Simulation summary

| compound | symmetry | system | theory | result |
|---|---|---|---|---|
| Mo3NbS4Se4 | P3m1 | - | DFT (LDA) | electronic density of states near the Fermi level (within about 0.4 eV) 0.203 states/eV per atom |
| orthorhombic Ga<sub>2</sub>AlAs<sub>3</sub> (gallium aluminum arsenide) | Imm2 | - | PET-OMat-S (machine-learned potential) | atomic volume 23.7 A^3/atom |
| triclinic Hf1 S2 Se2 Zr1 | P1 | P1 order with 67% unlike pairs | DFT-r2SCAN | atomic volume 32.2 A^3/atom |
| ScB3N4 | R3m | at 3 GPa | DFT-PBE | a 2.726 Å; lattice parameter c 28.38 Å; theoretical density 3.638 g cm⁻³; average nearest-neighbor distance 1.615 Å; ⟨d⟩ from the Sc site to its 4 NNs 1.992 Å |
| monoclinic HfNb<sub>5</sub>N<sub>6</sub> (hafnium niobium nitride) | C2/m | - | DFT-PBE | formation enthalpy -1.11 eV/atom |
| monoclinic Ta-Mo compound TaMo<sub>5</sub> | P2/m | - | PET-MAD-S 1.6 (machine-learned potential) | B<sub>0</sub> 174 GPa |
| monoclinic Ge2 Pd3 Pt1 Si2 | Pm | on the lattice of Pd3NiGe2Si2 | DFT-PBE | average nearest-neighbor distance 2.455 Å; ⟨d⟩ from the Pt site to its 6 NNs 2.523 Å |
| hexagonal Pt<sub>6</sub>TiSi<sub>2</sub> (platinum titanium silicide) | P-6 | -2% biaxial strain in the (0001) plane | DFT-PBEsol | electronic density of states near the Fermi level (within about 0.2 eV) 0.217 states/eV per atom; total energy per atom referenced to zero strain 6.304 meV/atom; direction-averaged in-plane stress σ<sub>ip</sub> (positive for tension) -3.668 GPa |